Simulation summary

Within HSE06, the neutral Sn self-interstitial in Pb₃Sn₃Se₂Te₄ [P1̄] (supercell size: 36 atoms) is found to have a computed largest gap near EF of 0.287 eV and a computed ε(lowest unoccupied) − ε(highest occupied) of 0.287 eV.
Within LAK, lanthanum orthotantalate [P2/c] (remark: doubtful: it includes the strain energy of another functional's geometry) is found to have a formation energy per atom of -3.65 eV per atom.